Calculated properties

dried amorphous SiO2, with strained, exposed Si and 1.4 free OH per nm², reaction O-H* + SiH3(NiPr2) → O-SiH3* + HNiPr2 (first ligand exchange), periodic cell with a 1.45 nm² cross section
functional: transition-state theory on HSE06-D3(BJ)//r²SCAN+rVV10 with a CCSD(T) cluster correction
remark: r2SCAN+rVV10 missed its lab check on barriers; a more strongly bound state lies off this path; may bind too strongly, as part of the slab is held; one patch of a glass that a learned potential made; the gas binds more strongly elsewhere, from where a barrier would be higher
base-10 logarithm of the forward reaction rate constant (s⁻¹) from the adsorbed complex at 100 °C: 7.8
base-10 logarithm of the forward reaction rate constant (s⁻¹) from the adsorbed complex at 200 °C: 8.7
base-10 logarithm of the forward reaction rate constant (s⁻¹) from the adsorbed complex at 300 °C: 9.3
base-10 logarithm of the forward reaction rate constant (s⁻¹) from the adsorbed complex at 400 °C: 9.7